DFT-r2SCAN gives Ni2Y7Se2 (Imm2) a formation energy of -0.90 eV per atom.
TM predicts that NbZr2CN2 (I4/mmm) has a density of states within about 0.2 eV of the Fermi level of 0.305 states/eV per atom.
DFT-r2SCAN gives the point defect P_Ge (site 7 of 7) in Ge7Si5C2 (R3m) (with 14.3% phosphorus) a lattice constant a of 3.734 Å, a lattice constant c of 63.28 Å, a mean distance from the doped site to its nearest neighbour of 1.817 Å and a change in volume per atom of -2.487 %.
DFT-HSE06 gives Pt3PdK4Rb2Cs2Te8 (P1) a density of 5.410 g/cm³, a mean distance to the nearest neighbour of 3.045 Å, a lattice constant a of 9.043 Å, a lattice constant b of 9.065 Å, a lattice constant c of 9.123 Å and a mean distance from Pt to its 4 nearest neighbours of 2.651 Å.
DFT-r2SCAN predicts that CoBa2B2O6 (100) (C2/m) (slab thickness = 12.5 Å) (remark: not the ground state) has an electron affinity of 1.76 eV.
PBEsol+DMFT gives Hg2CuTi-type GaFe2Cr a largest lasting moment of a d shell in the paramagnet of 2.269 μB and a largest instantaneous moment of a d shell of 2.737 μB.
DFT-r2SCAN gives Cd2Mg2Cs4Sb3As (Fmm2) a hole mass (harmonic mean over directions) of 0.447 m_e, a shear modulus (Hill average) of 11.99 GPa, a Young's modulus (Hill average) of 29.81 GPa, an energy of mixing from Cs2MgCdAs2 and Cs2MgCdSb2 in the P-4m2 structure of 7.673 meV/atom, a Poisson's ratio (Hill average) of 0.243 and a longitudinal speed of sound in a polycrystal of 2.700 km/s.
DFT-HSE06 gives W3Nb (Fm-3m) a density of states within about 0.2 eV of the Fermi level of 0.332 states/eV per atom and a mean Fermi velocity of 9.256 10⁵ m/s.
DFT-r2SCAN gives Cu2Ag3La2 (C2/m) a lattice constant a of 10.21 Å, a lattice constant b of 4.243 Å and a lattice constant c of 6.994 Å.
DFT (LDA) predicts that GaNiF6 (10-10) (R-3) (slab thickness = 5.6 Å) has a net magnetic moment of 0.25 μB per atom.
DFT-PBEsol predicts that VPd2Zn (P4/mmm) has a volume of 13.7 Å³ per atom.
r²SCAN+D4 predicts that the point defect He_i^{0} in sodalite-type Al6Cd4O12S (46-atom supercell, elemental reference states) has a formation energy of 0.33 eV.